{"compound": "BaCa2LaPt", "space_group": "P4/mmm", "system": "lattice fixed to that of BaSrCa2Pt", "method": "HSE06", "calculated band gap [eV]": 0.0}
{"compound": "Ge3Si", "space_group": "R3m", "system": "+2% biaxial strain in the (0001) plane", "method": "rMS-RPBEl", "calculated smallest direct gap [eV]": 0.217}